First-principles data

r2SCAN gives Rh2TaSn (I4/mmm) a magnetic polarization J of 0.083 T and a P(E_F) of -22 %.
r2SCAN gives monoclinic Pt2Ni8Si (C2/m, monoclinic) a magnetic polarization J of 0.43 T and a P(E_F) of -59 %.